| Formula | Space group | Case | Theory | Remark | Result |
|---|---|---|---|---|---|
| zinc-blende Si0.5Ge0.5 | - | P–O defect pair (P_{Ge}–O_{i}), an ordered alloy, charge 0, spin 1/2, about Cs symmetry, nucleus: Si with 4 Ge at 2.40 to 2.41 Å, 5.99 Å from the atom with the most spin, mean of 2 alike | DD-PBE0 on HSE06 geometries | this charge is never the stable one; probably depends on the cell's size; sensitive to the k-mesh; the isotropic part lacks core polarization | isotropic hyperfine interaction with the ²⁹Si nucleus -19.7 MHz; ²⁹Si dipolar hyperfine coupling T (A∥ = a_iso + 2T) -0.84 MHz |
| adsorbed SiH3 on the mixed Co/Si-terminated (100) surface of CoSi with an ethylcyclopentadienyl (EtCp) precoverage of 1.9 per nm² | - | cell cross-section 1.56 nm^2 | r2SCAN+rVV10//rev-vdW-DF2 | the same calculation in rev-vdW-DF2 missed its lab check on clean surfaces; the slab's lower magnetic state isn't used; the clean surface's cell may differ in width | change in E_ads with respect to the pristine surface (positive = less strongly bound) -0.07 eV |
| outdiffusion of atomic silicon at the aluminum/scandium-terminated Al3Sc(111) surface | - | θ_Si = 1.1 nm⁻², IS: lowest subsurface minimum at depth ≤ 2.15 Å, FS: lowest on-surface minimum | rev-vdW-DF2 | not checked against measurements; metastable, as a structure with a displaced host atom lies lower; the saddle leads to a state with a displaced host atom; not the effective barrier, as the route passes a lower minimum that would trap the atom | ETS − EIS without zero-point energy 0.16 eV |
| OH-covered a-InGaZnO4 with 6.9 OH nm⁻² | - | reaction O-H* + O-SiH2I* → (O)2SiH2* + HI (later ligand exchange; following O-H* + SiH2I2 → O-SiH2I* + HI; the grafted Si is bonded to one O of the surface), periodic surface cell, 1.16 nm² | transition-state theory on RPBE//r2SCAN+rVV10 | r2SCAN+rVV10 missed its lab check on barriers; one patch of a glass that a learned potential made; the forward barrier counts from a state in which a bond has already changed; the saddle may be that of another motion; this method's largest rise lies between other states | log10 of the rate coefficient in s⁻¹ for the barrier crossing out of an intermediate at 100 °C 10.6; log10 of the rate coefficient in s⁻¹ for the barrier crossing out of an intermediate at 200 °C 11.1; log10 of the rate coefficient in s⁻¹ for the barrier crossing out of an intermediate at 300 °C 11.4; log10 of the rate coefficient in s⁻¹ for the barrier crossing out of an intermediate at 400 °C 11.7 |
| monoclinic hafnium oxide | - | Sn–H defect pair (Sn_{Hf}–H_{i}), spin magnetic moments of 0 and 1 μB in charge states -1 and -2, respectively, metastable in charge state -1 | r2SCAN | one charge is never the lowest (negative U); the pair isn't bound at some charges; such values missed their lab check | structural relaxation energy of the q = -1 state from the atomic positions of the q = -2 state 1.25 eV; S (q = -1, from the q = -2 geometry) 25; ħω_eff, charge state q = -1, along the -1/-2 configuration coordinate 45 meV; ħω_eff, charge state q = -2, along the -1/-2 configuration coordinate 35 meV |
| RuAl(110) surface carrying 9.0 F atoms per nm² on its terrace | - | etch step *RuF4 + *F → RuF5(g) (the Ru is an adatom, and takes F from the terrace), 1.00 nm^2 surface supercell | RPBE//r2SCAN+rVV10 | not checked against measurements; its electronic state is in doubt; other bonds change too; r2SCAN+rVV10's magnetism here may be an artefact; the initial surface has a lower form; the open-shell product is less sure | energy of reaction with the products at infinite separation 1.80 eV |
| hydroxylated wurtzite ZnO(0001) with 5.6 bridging OH/nm² | - | reaction O-GaMe2* + H2O → O-GaMe(OH)* + CH4 (co-reactant's ligand exchange; following O-H* + GaMe3 → O-GaMe2* + CH4; the grafted Ga is bonded to one O and one OH of the surface), periodic surface cell, 1.08 nm² | ωB97M-V//r2SCAN+rVV10 | r2SCAN+rVV10 missed its lab check on barriers; the barrier may be largely the molecule's release from another site; the polar slab has an unscreened field | forward activation energy, maximum minimum-to-transition-state rise 1.28 eV; energy of the transition state above the separated reactants 0.14 eV; reverse activation energy, taken as the largest rise from a minimum to a saddle point 1.65 eV |
| RuTi | Pm-3m | Ag diffusing by the vacancy mechanism, Ru-site species + V_Ru pair, chemical-potential range cut off by elemental precipitation or spontaneous vacancies, stability against other compounds not imposed | r2SCAN | this method missed its lab check; an upper bound; diffusion in real samples may be far faster | Q with thermal equilibrium vacancies (Ru-rich limit) 6.78 eV; Q with thermal equilibrium vacancies (Ti-rich limit) 5.09 eV |
| Si(100)-2×1 with the dangling bond of every dimer atom saturated by one H | - | etch step (*Si)SiBr3 + Br2(g) → *SiBr + SiBr4(g) (Br2 breaking the last Si-Si back bond; once the site has reacted with 2 HBr), supercell cross-section 1.18 nm² | r2SCAN+rVV10 | not checked against measurements | E_ads of the reactant (negative if bound) -0.35 eV |
| Cl on O's site in amorphous In-Ga-Zn oxide (In:Ga:Zn = 3:2:1) | - | - | HISS | a learned potential made the glass; not checked against measurements; a lower hop is often missed; one hop doesn't show how mobile it is; the sites that gave a value needn't be typical | site-to-site standard deviation of the lowest single-hop migration barrier of Cl in charge state +1 1.27 eV |
| low-cristobalite SiO2(101) carrying 4.9 single (Q³) SiOH groups per 100 Å² | - | reaction O-Sn(tBu)(NMe2)2* + NH3 → O-Sn(tBu)(NH2)(NMe2)* + HNMe2 (co-reactant's ligand exchange; following O-H* + Sn(tBu)(NMe2)3 → O-Sn(tBu)(NMe2)2* + HNMe2; the grafted Sn is bonded to one O of the surface), slab area 1.63 nm² per cell | transition-state theory on HSE06-D3(BJ)//r2SCAN+rVV10 with a ωB97M-V cluster correction | r2SCAN+rVV10 missed its lab check on barriers; a lower path may exist | log_10 k(300 °C) for barrier crossing by the adsorbed reactant (k in s⁻¹) 3.3; log_10 k(400 °C) for barrier crossing by the adsorbed reactant (k in s⁻¹) 4.5 |
| beta-silicon carbide | - | B–N defect pair (B_{C}–N_{C}), 3C polytype, charge +1, spin 1/2, about Cs symmetry, nucleus: N with 4 Si at 1.88 to 1.92 Å, part of the defect, 3.11 Å from the atom with the most spin | HSE06 | - | ¹⁴N HFC principal value Aii (lowest in magnitude) -0.46 MHz; ¹⁴N A-tensor eigenvalue of intermediate magnitude -0.59 MHz; largest-magnitude principal component of the nitrogen-14 hyperfine interaction -0.66 MHz; core-polarization contribution to the ¹⁴N isotropic hyperfine coupling constant 0.06 MHz |
| reaction Co(acac)2(g) + 2 SiH4(g) → CoSi2(s) + 2 CH3CCH(g) + 2 HCHO(g) + 2 CO(g) + 5 H2(g) | - | acac: acetylacetonate | ωB97M-V with measured sublimation enthalpies and rev-vdW-DF2's formation energy of the solid | this method missed its lab check | heat of reaction at 298 K (ΔH) 5.62 eV |
| diamond(100)-(2×1), with one H on each dimer atom, after replacing 4.0 H per nm² by Cl | - | reaction H(surface) + HCl(g) → Cl(surface) + H2(g), 1.01 nm^2 surface supercell | HSE06//r2SCAN+rVV10 | r2SCAN+rVV10 missed its lab check on metals | mean reaction energy between zero coverage and this coverage 0.90 eV; mean ΔE_rxn from 1.0 nm⁻² up to this coverage 0.91 eV |
| amorphous InGaZnO_x (In/Ga/Zn molar ratio 1/4/1) | - | O atom (neighbours Ga at 1.79 Å (which has 4 O), Zn at 1.93 Å (4 O), Zn at 1.95 Å (5 O)), undefected host, quenched structure no. 7, broadening width 1 eV, energies corrected to reproduce the experimental peak in ZnO | r2SCAN with half a core hole | not checked against measurements; a learned potential made the glass | oxygen K-edge photoabsorption cross section at peak 1 of 4 1.04 Mb; O K-edge XAS peak cross-section (peak 2 of 4) 1.08 Mb; σ_abs at the 3rd of 4 O K-edge peaks 0.66 Mb; O K-edge XAS peak cross-section (peak 4 of 4) 0.52 Mb |
| zinc-blende aluminum arsenide | - | vacancy–H defect pair (V_{Al}–H_{i}), charge -2, C3v symmetry, local vibrational mode: the 2nd highest of 2, a bend or wag of H across its bond to As, 2-fold degenerate | PBEsol at r2SCAN's lattice | - | harmonic mode frequency ω (64-site supercell, Brillouin zone sampled at one point) 501 cm-1 |
| theta-alumina | - | F–Hf defect pair (F_{O}–Hf_{Al}), ground-state configuration in each charge state | DD-r2SCAN | not checked against measurements | lowest principal elastic dipole moment at charge 0 (positive sign: defect expands the lattice) 11.6 eV; intermediate principal elastic dipole component, charge 0 (sign convention: positive = expansive) 15.7 eV; highest principal component of the elastic dipole tensor, P_max (charge state 0, positive for expansion of the host) 25.6 eV |
| ordered Ga0.5Al0.5Sb | P-4m2 | Si interstitial defect (Si_{i}), ordered alloy | r2SCAN+rVV10 with HSE06 band edges | a lower state may be missing | most positive stable charge state 2 e; lowest thermodynamically stable charge state -1 e |
| clean MgO(100) | - | one impact of a neutral 35 eV Ar atom, normal incidence, aimed 0.1 Å from the highest atom (O), path passing 0.09 Å from O at the top and 0.10 Å from Mg 2.1 Å below the top, slab at 0 K, depth below the host's highest atom (negative above) | r2SCAN molecular dynamics | the total energy wasn't well conserved; one trajectory, not a mean | change in potential energy ΔU at t = 1 fs -0.03 eV; change in potential energy ΔU at t = 6 fs 0.09 eV; change in potential energy ΔU at t = 11 fs 1.25 eV; change in potential energy ΔU at t = 16.3 fs 7.41 eV; change in potential energy ΔU at t = 19.9 fs 12.31 eV; change in potential energy ΔU at t = 23.9 fs 15.45 eV |
| wurtzite AlN co-doped with Ga (4.17% of cation sites) and Lu (4.17% of cation sites) | - | stress-free, one Al44Ga2Lu2N48 SQS, most favourable unconstrained ferroelectric reversal path identified in a cell of 48 f.u. | HSE06 on r2SCAN+rVV10 geometries | not checked against measurements | switching barrier Eb 84.4 meV per formula unit |
| m-phase HfO2(001) contacted on both sides by TaN(001) | - | N atom (bonded to 5 Ta at 2.02 to 2.46 Å; 3.5 Å from the defect's centre; in the electrode's outer plane) at Al on Hf's site (3.2 Å into the monoclinic HfO2(001) from the electrode's outer plane) in a stack | PBEsol ΔSCF on r2SCAN geometries | atoms' shifts narrowly missed their lab check; one small model of the interface; the stack has a lower, rebuilt form; includes a wider rearrangement of the stack; atoms move off their sites | Fermi-level-referenced N 1s binding energy (calibrated with one measured line) 397.95 eV; ΔBE of N 1s (reference: mean line inside the electrode, defect absent) -0.06 eV; initial-state N 1s CLS vs. the mean electrode-interior line without the defect -0.15 eV; total minus initial-state N 1s core-level shift, both measured from the mean line inside the electrode in the defect-free model 0.09 eV |
| hydroxylated rutile SnO2(110), with 4.7 terminal OH and 4.7 bridging OH per nm² | - | reaction O-H* + SiH3(NiPr2) → O-SiH3* + HNiPr2 (first ligand exchange), 1.29 nm² cell | r2SCAN+rVV10 | sensitive to the slab's thickness | ZPE(adsorbed state before reaction) − ZPE(separated reactants) 0.00 eV |
| gaseous WOCl4(py) | - | name: tetrachlorooxo(pyridine)tungsten | G0W0@ωB97X-D3(BJ)//ωB97X-D3(BJ) | not checked against measurements | BE of occupied level 19 (levels counted from the highest, degeneracies grouped) 15.7 eV; BE of occupied level 20 (levels counted from the highest, degeneracies grouped) 17.0 eV; BE of occupied level 21 (levels counted from the highest, degeneracies grouped) 17.1 eV; BE of occupied level 22 (levels counted from the highest, degeneracies grouped) 18.7 eV; BE of occupied level 23 (levels counted from the highest, degeneracies grouped) 21.4 eV; BE of occupied level 24 (levels counted from the highest, degeneracies grouped) 24.5 eV |
| amorphous In-Zn-O with In:Zn = 1:3 | - | O atom (of a hydroxyl; neighbours Zn at 1.91 Å (which has 4 O), In at 2.16 Å (5 O), In at 2.17 Å (6 O); H at 1.073 Å; 1.07 Å from the defect) at interstitial H (charge +1; as a hydroxyl; nearest metals Zn at 2.4 Å, Zn at 2.5 Å, In at 2.6 Å, In at 2.7 Å and In at 2.7 Å) | r2SCAN with half a core hole | such values missed their lab check; a learned potential made the glass | shift in the O K-edge absorption threshold with respect to the same atom without the defect 1.72 eV; O K-edge absorption centroid shift relative to the same atom without the defect 1.75 eV |